(101)-oriented alpha-cristobalite SiO2 with 4.9 Q3 Si-OH surface sites per nm², band of the wag of CH2 bonded to two C (mixed with the twist of CH2 bonded to two C; C-C stretch of CH2 bonded to two C; the lower in wavenumber of 2 such; one mode per cell) at the reacting site after the step Ru(chd)(CO)3 → Ru(chd)(CO)2* + CO (chd = 1,3-cyclohexadiene), 1.6 nm² supercell
functional: r²SCAN+rVV10
remark: such values missed their lab check in r2SCAN+rVV10; the product may have lower forms
harmonic vibrational frequency: 1273 cm^-1

H2S-covered zinc-blende ZnS(110) (one molecule per topmost Zn, degree of dissociation into SH and H equal to 1/3), band of the S-H stretch of hydrogen-bonded SH2 bonded to Zn (the higher in wavenumber of 2 such; one mode per cell) at the reacting site after the step S-H* + SiMe3(NMe2) → S-SiMe3* + HNMe2, 1.2 nm² supercell
functional: rev-vdW-DF2
remark: the product may have lower forms
harmonic vibrational frequency: 2024 cm^-1

wurtzite aluminum nitride, Zr_Al-N_i associate, charge 0, Cs symmetry, local vibrational mode: the only one
functional: RPBE at r²SCAN's lattice
harmonic frequency: 1095 cm^-1

Si(110) surface with all other sites capped by H, band of the Si-H stretch of SiH bonded to Ge and two Si (2 modes per cell) at the reacting site after the step Si2H6(g) → Si2H5* + H* (at two bonded surface atoms (bare Si and bare Ge)), 1.3 nm² supercell
functional: DFT-PBEsol
remark: the product may have lower forms
mean harmonic wavenumber weighted by IR intensity: 2082 cm^-1

hydroxylated α-Al2O3(0001) (15.3 bridging OH/nm²), band of the C-C stretch of CH2 bonded to two C (mixed with the bend of CH bonded to two C and Ru; one mode per cell) at the reacting site after the step Ru(chd)(CO)3 → Ru(chd)(CO)2* + CO (chd = 1,3-cyclohexadiene), 1.4 nm² supercell
functional: DFT-PBEsol
remark: such values missed their lab check in r2SCAN+rVV10; the product may have lower forms
harmonic vibrational frequency: 874 cm^-1

wurtzite GaN [P63mc], Ca on Ga's site next to interstitial F, charge -1, C1 symmetry, local vibrational mode: the 3rd highest of 9, mostly of atoms other than the defect's F
functional: PBEsol at r²SCAN's lattice
remark: may lie within the host's longitudinal optical band
harmonic frequency: 802 cm^-1

clean Mo(110) surface, band of the symmetric Mo-N stretch of N bonded to two C and two Mo (mixed with the motion of the slab's own bonds; one mode per cell) at the reacting site after the step SiMe3(NMe2) → SiMe3* + NMe2*, 1.1 nm² supercell
functional: r²SCAN+rVV10
remark: such values missed their lab check in r2SCAN+rVV10; the product may have lower forms
harmonic vibrational frequency: 314 cm^-1
harmonic wavenumber with deuterium substituted for hydrogen: 290 cm^-1

hydroxylated monoclinic HfO2(-111) with terminal and bridging OH densities of 2.3 and 2.3 nm⁻² respectively, band of the C-C stretch of CH3 bonded to C (mixed with the C-C stretch of CH2 bonded to C and Si; one mode per cell) at the reacting site after the step O-H* + Si(nPr)Cl3 → O-Si(nPr)Cl2* + HCl, 1.3 nm² supercell
functional: r²SCAN+rVV10
remark: such values missed their lab check in r2SCAN+rVV10; the product may have lower forms
harmonic vibrational frequency: 1047 cm^-1
harmonic wavenumber with deuterium substituted for hydrogen: 861 cm^-1

amorphous InGaZnO4 slab bearing 6.9 OH per square nanometer of surface, band of the O-H stretch of weakly hydrogen-bonded OH bonded to Ga and In (one mode per cell) at the reacting site after the step O-H* + O-Si(SiCl3)Cl2* → (O)2Si(SiCl3)Cl* + HCl (earlier: Si2Cl6 binds at O-H and loses Cl as HCl; SiCl3 = trichlorosilyl), 1.2 nm² supercell
functional: DFT-PBEsol
remark: such values missed their lab check in r2SCAN+rVV10; one small patch, and a learned potential made the glass; another conformer than in r2SCAN+rVV10; the product may have lower forms
harmonic vibrational frequency: 3628 cm^-1

clean Rh(111) surface, band of the antisymmetric Rh-C stretch of C bonded to O and three Rh (mixed with the skeletal bend at C bonded to O and three Rh; skeletal bend at Rh bonded to C and 9 Rh; 2 modes per cell) at the reacting site after the step CoCp(CO)2 → Co(C5H5)(CO)* + CO*, 1.0 nm² supercell
functional: r²SCAN+rVV10
remark: such values missed their lab check in r2SCAN+rVV10; the product may have lower forms
mean harmonic wavenumber weighted by IR intensity: 317 cm^-1
harmonic wavenumber with deuterium substituted for hydrogen: 317 cm^-1

clean Ir(111) surface, band of the bend of IrH bonded to 9 Ir (the higher in wavenumber of 2 such; one mode per cell) at the reacting site after the step H2 → H* + H* (H2 dissociates at a bond to H), 1.0 nm² supercell
functional: DFT-PBEsol
remark: such values missed their lab check in r2SCAN+rVV10; the product may have lower forms
harmonic vibrational frequency: 421 cm^-1

2H-tungsten disulfide, C_S-Mo_W associate, 2H polytype, at the measured lattice, charge 0, Cs symmetry, local vibrational mode: the 3rd highest of 5, mainly a stretch of Mo-C
functional: hybrid DFT (HSE06)
harmonic frequency: 635 cm^-1

β-Si3N4(0001) covered with NH2 (6.0 nm⁻²) and NH (6.0 nm⁻²), band of the antisymmetric Hf-N stretch of NH2 bonded to Hf (2 modes per cell) at the reacting site after the step N-HfCl(NH2)2* + NH3 → N-Hf(NH2)3* + HCl (earlier: HfCl4 binds at N-H and loses Cl as HCl, then NH3 replaces the grafted group's Cl with NH2, releasing HCl (twice)), 1.5 nm² supercell
functional: DFT-PBEsol
remark: such values missed their lab check in r2SCAN+rVV10; the product may have lower forms; less sure, as it couples to atoms that were held
mean harmonic wavenumber weighted by IR intensity: 506 cm^-1

monoclinic ZrO2 [P21/c], C on O's site next to N on O's site, charge +3, at a 3-fold site of O, C1 symmetry, local vibrational mode: the only one, mainly a stretch of N-C
functional: HSE06 at r²SCAN's lattice
remark: its lab check passed, but had no case like this
harmonic frequency: 2151 cm^-1

bare rutile SnO2(110), band of the symmetric Hf-O stretch of O bonded to Hf and two Sn (mixed with the skeletal bend at Sn bonded to six O; one mode per cell) at the reacting site after the step HfCl4 → HfCl3* + Cl*, 1.3 nm² supercell
functional: rev-vdW-DF2
remark: such values missed their lab check in r2SCAN+rVV10; the product may have lower forms
harmonic vibrational frequency: 631 cm^-1

zinc-blende gallium phosphide, P_i center, charge 0, Cs symmetry, local vibrational mode: the 3rd highest of 3 found about its light atoms, mostly of atoms other than the defect's P, in a phonon gap
functional: HSE06 at r²SCAN's lattice
remark: its lab check passed, but had no case like this
harmonic vibrational frequency (64-site supercell, single k-point): 306 cm^-1

Ge(100)-(2×1):H,SH (one of each per dimer, SH at the same end of every dimer in a row), gain peak (mostly the rock of CH3 bonded to N; the 3rd highest in wavenumber of 3 such) in the infrared difference spectrum (after less before, reacting groups only, field normal to the surface, 20 cm-1 line width) of the step S-H* + Hf(NMe2)4 → S-Hf(NMe2)3* + HNMe2, 1.3 nm² supercell
functional: r²SCAN+rVV10
remark: the product may have lower forms
harmonic vibrational frequency: 1077 cm^-1

rhombohedral lanthanum aluminate, Mg_Al-H_i associate, charge 0, C1 symmetry, local vibrational mode: the 3rd highest of 4, a bend or wag of H across its bond to O
functional: RPBE at r²SCAN's lattice
remark: may depend on the cell's size and k-points
harmonic frequency: 1130 cm^-1

2H-tungsten diselenide, Cl_Se-H_i associate, 2H polytype, at the measured lattice, charge -1, Cs symmetry, local vibrational mode: the 2nd highest of 3
functional: DFT-PBEsol
harmonic frequency: 1234 cm^-1

3C-SiC [F-43m], B on Si's site next to C on Si's site, 3C polytype, charge +1, Cs symmetry, local vibrational mode: the 2nd highest of 6, mostly of atoms other than the defect's C and B, in a phonon gap
functional: DFT (r2SCAN)
remark: its lab check passed, but had no case like this; the structure may be metastable in r2SCAN
harmonic frequency: 708 cm^-1
harmonic frequency with ¹³C substituted for ¹²C at the defect C atom: 707 cm^-1